{"compound": "L21 LuCu2In(110)", "system": "7.0 Å thick", "method": "GGA-PBE", "density of states within about 0.2 eV of the Fermi level [states/eV per atom]": 0.615}
{"compound": "intermetallic MoPtNi", "space_group": "Imm2", "method": "LDA", "density of states within about 0.2 eV of the Fermi level [states/eV per atom]": 0.673, "mean Fermi velocity [10⁵ m/s]": 4.256}
{"compound": "Ta2MoCN2(010)", "space_group": "Amm2", "system": "4.5 Å thick", "method": "r²SCAN", "density of states within about 0.2 eV of the Fermi level [states/eV per atom]": 0.894}
{"compound": "intermetallic AgCuAl2", "space_group": "P4mm", "method": "SCAN", "density of states within about 0.2 eV of the Fermi level [states/eV per atom]": 0.352}
{"compound": "nickel monoaluminide", "system": "slab cut parallel to the (110) plane, ca. 8 Å thick, outermost aluminum exchanged for gallium", "method": "GGA-PBE", "density of states within about 0.2 eV of the Fermi level [states/eV per atom]": 0.542}
{"compound": "TaNbC2", "space_group": "R-3m", "method": "GGA-PBEsol", "density of states within about 0.2 eV of the Fermi level [states/eV per atom]": 0.339, "mean Fermi velocity [10⁵ m/s]": 7.490}
{"compound": "MgAg2La", "space_group": "Fm-3m", "system": "(110) surface, 5.0 Å film", "method": "revPBE", "density of states within about 0.2 eV of the Fermi level [states/eV per atom]": 0.837}
{"compound": "zirconium tungsten carbide ZrWC2", "system": "slab cut parallel to the (11-20) plane, slab thickness of about 9 Å, indexed in the ordered cell, W atoms nearest the surface replaced with V", "method": "GGA-PBE", "density of states within about 0.2 eV of the Fermi level [states/eV per atom]": 0.356, "spin polarisation near the Fermi level [%]": 28.57, "largest spin moment on one atom [μB]": 0.730}
{"compound": "intermetallic Ag3Au", "system": "slab cut parallel to the (111) plane, ca. 9 Å thick, outermost gold exchanged for tin", "method": "GGA-PBEsol", "remark": "doubtful", "density of states within about 0.2 eV of the Fermi level [states/eV per atom]": 0.247}
{"compound": "intermetallic ZrTi2", "space_group": "P6/mmm", "method": "GGA-PBEsol", "density of states within about 0.2 eV of the Fermi level [states/eV per atom]": 1.087, "mean Fermi velocity [10⁵ m/s]": 2.537}
{"compound": "intermetallic RhCo(11-20)", "space_group": "R-3m", "system": "4.0 Å thick", "method": "AM05", "density of states within about 0.2 eV of the Fermi level [states/eV per atom]": 1.800, "spin polarisation near the Fermi level [%]": -30.23, "largest spin moment on one atom [μB]": 2.064}
{"compound": "1T-PtSSe", "system": "nanosheet, layer count 5", "method": "r2SCAN+rVV10", "remark": "doubtful", "density of states within about 0.2 eV of the Fermi level [states/eV per atom]": 0.139}
{"compound": "intermetallic IrCuAl4(11-20)", "space_group": "R-3m", "system": "4.1 Å thick", "method": "GGA-PBE", "density of states within about 0.2 eV of the Fermi level [states/eV per atom]": 0.675}
{"compound": "titanium monosilicide", "system": "slab cut parallel to the (010) plane, ca. 8 Å thick, outermost titanium exchanged for niobium", "method": "GGA-PBEsol", "density of states within about 0.2 eV of the Fermi level [states/eV per atom]": 0.790}
{"compound": "BaRh2AsP(100)", "space_group": "I4mm", "system": "7.9 Å thick", "method": "GGA-PBEsol", "density of states within about 0.2 eV of the Fermi level [states/eV per atom]": 0.348}
{"compound": "dicalcium cuprate(001)", "space_group": "Immm", "system": "6.0 Å thick", "method": "GGA-PBEsol", "remark": "doubtful", "density of states within about 0.2 eV of the Fermi level [states/eV per atom]": 0.108}
{"compound": "hcp Hf", "space_group": "P63/mmc", "system": "(10-10) surface, 13.7 Å film", "method": "GGA-PBEsol", "density of states within about 0.2 eV of the Fermi level [states/eV per atom]": 1.167}
{"compound": "L10 NiZn(110)", "system": "3.8 Å thick", "method": "r²SCAN", "density of states within about 0.2 eV of the Fermi level [states/eV per atom]": 0.512}
{"compound": "InSbTe3", "space_group": "R3m", "method": "PBE+D3(BJ)", "remark": "doubtful", "density of states within about 0.2 eV of the Fermi level [states/eV per atom]": 0.177}
{"compound": "anti-CdI2-type tantalum hemicarbide", "method": "LDA", "density of states within about 0.2 eV of the Fermi level [states/eV per atom]": 0.240, "mean Fermi velocity [10⁵ m/s]": 4.229}
{"compound": "intermetallic MnFe3", "space_group": "P-6m2", "method": "GGA-PBEsol", "density of states within about 0.2 eV of the Fermi level [states/eV per atom]": 1.195, "mean Fermi velocity [10⁵ m/s]": 3.180}
{"compound": "FeB-type hafnium monosilicide(100)", "space_group": "Pnma", "system": "10.2 Å thick", "method": "rVV10", "density of states within about 0.2 eV of the Fermi level [states/eV per atom]": 0.629}
{"compound": "B33 ZrNi", "space_group": "Cmcm", "system": "(001) surface, 10.2 Å film", "method": "GGA-PBE", "density of states within about 0.2 eV of the Fermi level [states/eV per atom]": 0.898}
{"compound": "FeNiB2", "space_group": "Pmc21", "method": "GGA-PBE", "remark": "doubtful", "density of states within about 0.2 eV of the Fermi level [states/eV per atom]": 0.234}